{"compound": "Sr3Ga2Ge4", "space_group": "No. 12", "method": "r²SCAN", "interband ε2 (3 eV)": 23, "interband ε2 (5 eV)": 6.8}
{"compound": "Sc4Ir2Au", "space_group": "R-3m", "method": "r²SCAN", "interband ε2 (0.5 eV)": 33, "interband ε2 (0.75 eV)": 23, "interband ε2 (1 eV)": 28, "interband ε2 (1.25 eV)": 22, "interband ε2 (1.5 eV)": 22, "interband ε2 (2 eV)": 18}
{"compound": "TiIrZn", "space_group": "No. 63", "method": "r²SCAN", "interband ε2 (3 eV)": 20, "interband ε2 (5 eV)": 11}
{"compound": "Nb4SnC2Se", "space_group": "No. 187", "method": "r²SCAN", "interband ε2 (3 eV)": 11, "interband ε2 (5 eV)": 11}
{"compound": "SrY3Pt8", "space_group": "No. 156", "method": "r²SCAN", "interband ε2 (3 eV)": 16, "interband ε2 (5 eV)": 6.1}
{"compound": "Ag2Sb3Te3Se2", "space_group": "No. 139", "method": "r2SCAN+rVV10", "interband ε2 (3 eV)": 16, "interband ε2 (5 eV)": 3.0}
{"compound": "TaAl", "space_group": "No. 63", "method": "r²SCAN", "interband ε2 (0.5 eV)": 25, "interband ε2 (0.75 eV)": 29, "interband ε2 (1 eV)": 30, "interband ε2 (1.25 eV)": 23, "interband ε2 (1.5 eV)": 24, "interband ε2 (2 eV)": 25}
{"compound": "Nb2RhTe4", "space_group": "No. 12", "method": "r²SCAN", "interband ε2 (0.5 eV)": 41, "interband ε2 (0.75 eV)": 24, "interband ε2 (1 eV)": 20, "interband ε2 (1.25 eV)": 20, "interband ε2 (1.5 eV)": 16, "interband ε2 (2 eV)": 15}
{"compound": "Pt5Ag4", "space_group": "No. 139", "method": "r²SCAN", "interband ε2 (3 eV)": 10, "interband ε2 (5 eV)": 5.0}
{"compound": "NdIrGe2", "space_group": "Immm", "method": "r²SCAN", "interband ε2 (0.5 eV)": 46, "interband ε2 (0.75 eV)": 27, "interband ε2 (1 eV)": 27, "interband ε2 (1.25 eV)": 18, "interband ε2 (1.5 eV)": 16, "interband ε2 (2 eV)": 15}
{"compound": "Pd7Cu4Sn", "space_group": "No. 164", "method": "r²SCAN", "interband ε2 (0.5 eV)": 55, "interband ε2 (0.75 eV)": 38, "interband ε2 (1 eV)": 32, "interband ε2 (1.25 eV)": 27, "interband ε2 (1.5 eV)": 21, "interband ε2 (2 eV)": 15}
{"compound": "ScGeSi", "space_group": "No. 63", "method": "r²SCAN", "interband ε2 (0.5 eV)": 59, "interband ε2 (0.75 eV)": 46, "interband ε2 (1 eV)": 34, "interband ε2 (1.25 eV)": 26, "interband ε2 (1.5 eV)": 26, "interband ε2 (2 eV)": 18}